First-principles data

Within r2SCAN meta-GGA, ordered Hf₀.₅Zr₀.₅B₂ [P6/mmm] is found to have a mean atomic volume of 10.1 Å³ per atom. A neutral Y vacancy in YCu3Ga2 [Cmmm] (36-atom cell, from the pure elements) was studied in DFT-LDA (remark: doubtful: it includes the strain energy of another functional's geometry), where its formation energy equals 4.17 eV. Within HSE06 hybrid DFT, the (001) VTlK₂Se₄ surface [I-42m] (7.6 Å film) is found to have an EA of 3.68 eV. the (010) NbCuK₂Se₄ surface [Fddd] (10.0 Å film) was studied in HSE06 hybrid DFT, where its EA equals 3.40 eV. Within r2SCAN meta-GGA, a scandium-for-strontium substitution in layered perovskite RuSr₂O₄ (1 in 10) is found to have an energy of substitution of -0.59 eV. Sr3AsP [P3m1] was studied in r2SCAN meta-GGA, where its reciprocal of the direction-averaged inverse hole effective mass equals 0.406 m0. Zn substituting for Cd (next to 4 Se) in Cd4HgS3Se2 [Cm] (1 in 12) was studied in HSE06 hybrid DFT, where its calculated maximum gap around the Fermi energy equals 1.328 eV and its calculated E_gap (HOMO-LUMO) equals 1.328 eV. Within vdW-DF2, the (11-20) AuSrP surface [P-6m2] (6.4 Å film) is found to have an average DOS within approximately ±0.2 eV of the Fermi level of 0.161 states/eV per atom. A neutral lanthanum vacancy in Ir₃CrLa₂P₄ [P-4m2] (30-atom cell) was studied in DFT (PBEsol) (remark: not the ground state; doubtful), where its total magnetic moment per cell equals 5.741 μB. Ga substituting for Hg in Cu2HgSiSe2Te2 [Fmm2] (1 in 4) was studied in MS-PBEl (remark: doubtful: it includes the strain energy of another functional's geometry), where its energy of substitution equals 0.23 eV. GaTi₃O [Cmcm] was studied in MACE-MPA-0 (machine-learned potential), where its mean atomic volume equals 13.6 Å³ per atom. A neutral Se vacancy (site 2 of 4) in HfTiPt2Se8 [P2/m] (24-atom cell) was studied in MS-B86bl, where its average DOS within approximately ±0.4 eV of the Fermi level equals 0.284 states/eV per atom. Within HSE06 hybrid DFT, the (100) Ni₅Pd₂Co₂ surface [C2/m] (10.2 Å film) is found to have a calculated E_gap of 0.00 eV. A lead-for-tantalum substitution in TaSi₂ [P3₂12] (1 in 9) was studied in optB86b-vdW (remark: doubtful: it includes the strain energy of another functional's geometry), where its energy of substitution equals 5.97 eV. A neutral palladium vacancy (next to 6 Au, 3 In and 3 Pd) in In₂Au₃Pd₄ [C2/m] (36-atom cell) was studied in r2SCAN meta-GGA, where its average DOS within approximately ±0.4 eV of the Fermi level equals 0.325 states/eV per atom. Within SCAN, AlRuZr [P31m] is found to have an average DOS within approximately ±0.4 eV of the Fermi level of 0.655 states/eV per atom.